We ran optB88-vdW//rev-vdW-DF2 on CHNH2* dissociation into NH2* and CH* on Mo(321) (remark: not checked against measurements) and found that its ΔE of reaction with adsorbates at infinite separation is -1.64 eV.
We ran rev-vdW-DF2 with HSE06 band edges on H_i in In4AsP3 [P-43m, No. 215] (an ordered alloy, with the pure elements as reservoirs) (remark: a lower state may be missing; not checked against measurements) and found that its defect formation energy with E_F halfway between the VBM and CBM is 0.84 eV and its favoured charge state with the Fermi energy at the middle of the band gap is 1 e.
We ran RPBE on iron [Im-3m, No. 229] (in shear on (112) along [-1-11], other stresses relaxed) (remark: functionals differ widely for this metal) and found that its shear component of the Cauchy stress at an imposed shear strain of 1.4% is 0.90 GPa, its shear component of the Cauchy stress at an imposed shear strain of 3.5% is 2.09 GPa, its shear component of the Cauchy stress at an imposed shear strain of 7% is 3.63 GPa, its shear component of the Cauchy stress at an imposed shear strain of 10.5% is 4.88 GPa, its shear component of the Cauchy stress at an imposed shear strain of 12.2% is 5.27 GPa and its shear component of the Cauchy stress at an imposed shear strain of 14% is 5.28 GPa.
We ran HSE06 hybrid DFT on a Si dangling bond (backed by three N) with added H near the interface of SiO2 on Si3N4 (model 2) (5.4 Å into the amorphous Si3N4 from interface 1) (remark: one site in one model; the defect moves or rebonds away from this site; a lower structure may be missing; not checked against measurements) and found that its passivation energy with respect to molecular H2 for E_F at midgap of amorphous Si3N4 (exothermic < 0) is -0.48 eV.
When V_As in CuAu-I ordered InGaAs2 [P-4m2, No. 115] (In and Ga in alternate (001) planes (the real alloy is mostly random), charge +1) is calculated with r2SCAN meta-GGA (remark: the vacancy's electrons may be shared out unevenly), the avg. Bader charge (2 In sites, 2.1 Å from defect center) is 0.49 e, the avg. Bader charge (2 Ga sites, 3.0 Å from defect center) is 0.60 e, the avg. Bader charge (2 As sites, 3.9 Å from defect center) is -0.66 e, the avg. Bader charge (4 As sites, 4.0 Å from defect center) is -0.69 e and the avg. Bader charge (6 As sites, 4.3 Å from defect center) is -0.69 e.
When gaseous Sn(O2CH) (name: (formato)tin) is calculated with binary-encounter-Bethe (BEB) theory on Hartree-Fock orbitals with an ωB97M-V threshold (remark: not checked against measurements), the σ_max (total electron-impact ionization) is 8.40 Å² and the position of the maximum in the electron ionisation cross-section is 72 eV.
We ran HSE06 hybrid DFT on the Mg_Zn–V_O center in IGZO [P2/m, No. 10] (with its cations ordered, on the O site with 3 In + 1 Zn neighbours at a mean 2.12 Å, net spin 0 μB at charge +2 and 1 μB at charge +1) (remark: one charge is never the lowest (negative U); the pair isn't bound at some charges; such barriers missed their lab check, and real ones can be far lower) and found that its classical barrier to hole trapping by the defect in charge state +1, from configuration-coordinate curves is 0.78 eV.
We ran r2SCAN meta-GGA on an O atom (bonded to 3 Ga; 1.76 Å from the defect) at interstitial H (charge -1; as a hydroxyl; nearest metals Ga at 2.5 Å, In at 2.6 Å, Ga at 2.7 Å, In at 2.7 Å and In at 3.5 Å) in amorphous In-Ga oxide (In:Ga = 1:2) (remark: not checked against measurements; a learned potential made the glass; metals trap two of the electrons, and in HSE06 such forms are almost never as stable as charge +1; includes a lasting rearrangement of the glass; without the cell's charged background, about 0.2 eV higher per unit of positive charge; with the core hole its sign may differ) and found that its initial-state contribution to the O 1s binding energy shift from the average over O atoms in the defect-free film is -0.17 eV and its change in the atom's initial-state O 1s binding energy on introducing the defect is -0.02 eV.